Formula & System & Theory & Remark & Result \\
\hline
NH$_3$-mediated hydrolytic cleavage of the silicon–hydrogen bond of Si(SiH$_3$)$_2$(OH)-H (a molecular model of silicon) in water & 3 additional explicit water molecules, 1 M etchant, associative mechanism & ωB97M-V/C-PCM//B3LYP-D4 & this method missed its lab check; the change with temperature is unreliable; rough, as its top isn't a saddle & lg(k/s⁻¹) per bond from Eyring theory at 80 °C and c(etchant) = 1 mol/L -0.5 \\
aqueous-phase H$_3$O⁺-promoted hydrolysis of the Si–O linkage in a Si(OH)$_3$-OSi(NH$_2$)$_3$ cluster representing silicon oxynitride & 3 additional explicit water molecules, 1 M etchant, associative mechanism & r2SCAN-D4/SMD//B3LYP-D4 & this method missed its lab check; the change with temperature is unreliable & lg(k/s⁻¹) per bond from Eyring theory at 80 °C and c(etchant) = 1 mol/L -1.3; lg(k/s⁻¹) per bond from Eyring theory at 160 °C and c(etchant) = 1 mol/L 1.5 \\